Simulation summary

## Cu$_2$MgSiTeSe$_3$ (Cm), Mg vacancy (VMg), at the chemical potential limit most favorable to the defect
r2SCAN with HSE06 band edges results
remark: further charges may be stable
formation energy at the VBM for charge state +2: 2.28 eV
formation energy at the VBM for charge state -1: 1.66 eV
formation energy at the VBM for charge state -2: 2.00 eV

## Sr2Au3InGe4 (P-4m2), (112) surface, ending in Au over Ge
r2SCAN results
direction-averaged surface stress (tensile positive): 1.7 N/m

## CaMg$_2$Ni$_9$(0001) slab (R$\bar{3}$m), Ni-terminated, with Mg beneath and, on the other side, Mg-terminated, with 3 Ni beneath
r2SCAN results
average surface energy: 1.88 J/m2
azimuthally averaged mean surface stress (tensile > 0): 1.2 N/m

## 4H-SiC, Si-vacancy-assisted migration of Si-site Ge, q = 0, unpaired electrons: 2
HSE06 results
remark: this method missed its lab check
migration energy (at least along the [2 1 0] direction): 5.23 eV

## Sm$_3$Au$_3$Bi$_4$ (I$\bar{4}$3d), O substituting for Bi (OBi), at the chemical potential limit most favorable to the defect
r2SCAN+rVV10 with HSE06 band edges results
remark: further charges may be stable
formation energy at the VBM for charge state +1: 3.65 eV
formation energy at the VBM for charge state 0: 3.99 eV
formation energy at the VBM for charge state -1: 4.22 eV
formation energy at the VBM for charge state -2: 4.82 eV
formation energy at the VBM for charge state -3: 5.50 eV

## ordered Zr$_{0.5}$Ti$_{0.5}$O$_2$ (P2/c), O vacancy (VO), 4g site at (0.24, 0.08, 0.59)
r2SCAN with HSE06 band edges results
remark: further charges may be stable
PL band width W(300 K) for hole capture by the +1 state: 0.58 eV

## Y5In2Bi2 (Cmce), dilute Mn solute
r2SCAN+rVV10 results
remark: it replaces In; with a chemical potential of -1.31 eV for the replaced atom
ΔH$_{sol}$ (elemental solute reference): 0.39 eV

## RbLuO$_2$ (R$\bar{3}$m), O vacancy (VO)
r2SCAN with HSE06 band edges results
remark: further charges may be stable
(1+/2+) double donor level above the valence band: 2.50 eV
(1+/2+) double donor level below the conduction band: 2.52 eV
(0/1+) donor level above the valence band: 3.94 eV
(0/1+) donor level below the conduction band: 1.08 eV

## BaFe$_4$O$_7$ (P6$_3$/m)
r2SCAN+U results
convex hull distance ΔE$_{hull}$: 0.0 meV/atom
ρ: 4.91 g/cm3

## ZnS (P3m1), Zn interstitial (Zn$_{i}$), at the chemical potential limit most favorable to the defect
r2SCAN with HSE06 band edges results
remark: further charges may be stable
formation energy at the VBM for charge state +2: -1.27 eV
formation energy at the VBM for charge state +1: 1.00 eV
formation energy at the VBM for charge state 0: 3.36 eV

## double perovskite Ba$_2$InTaO$_6$, In-on-Ta antisite (InTa)
HSE06 results
remark: further charges may be stable
(2-/0) transition level above the valence band: 0.79 eV
(2-/0) transition level below the conduction band: 5.09 eV

## ZnSn2O5 (Cmcm), Li on Zn's site, in the growth that favours it most
r2SCAN with HSE06 band edges results
formation energy at the VBM for charge state +1: 0.71 eV
formation energy at the VBM for charge state 0: 1.51 eV
formation energy at the VBM for charge state -1: 2.39 eV

## Ge$_2$As$_2$Te$_5$(0001) slab (P$\bar{3}$m1), Te-terminated, with As beneath, from the bulk band edges
HSE06 results
ionisation energy: 4.65 eV

## ordered Cd$_{0.5}$Zn$_{0.5}$O (Pna2$_1$), Cd vacancy (VCd)
r2SCAN with HSE06 band edges results
number of unpaired spins in charge state +1: 1
number of unpaired spins in charge state 0: 0.00
number of unpaired spins in charge state -1: 1
number of unpaired spins in charge state -2: 0.00

## LaNi$_2$Sn$_2$(001) slab (I4/mmm), terminated by a half layer of La, with Sn beneath
r2SCAN results
La surface-atom displacement along the outward normal, referenced to the slab center: -0.56 Å

## Cu$_2$Cd$_{0.6}$Zn$_{0.4}$GeTe$_4$ (I$\bar{4}$2m), configurationally random alloy
r2SCAN+rVV10 results
V/N: 27.6 Å³ per atom